First-principles data

MnTe (P4$_2$/mnm), using the ZnTe cell parameters
functional: TASK
calculated band gap: 0.56 eV
observed: unstrained MnTe (NiAs type, P63/mmc): band gap = 1.3 eV

Au2InPd7Sn2 (Cm), at 20 GPa
functional: DFT-HSE06
calculated band gap: 0.00 eV